Q: What does r²SCAN give for rhombohedral Ti₂W₃ (R3̄m, #166) (biaxially strained by +3% in the (0001) plane) (remark: without LO-TO splitting)?
A: The highest Γ-point phonon frequency is 271 1/cm.

Task: estimate the GGA-PBEsol result for cubic ZrCu₄Al (F4̄3m, #216) (remark: without LO-TO splitting).
Answer: highest Γ-point phonon frequency 343 1/cm